{"formula": "Pd7Ga3", "sg": "C2/m", "xc": "r2SCAN", "enthalpy of formation [eV/atom]": -0.6}
{"formula": "Na3BaHg2", "sg": "P6/mmm", "xc": "r2SCAN", "enthalpy of formation [eV/atom]": -0.3}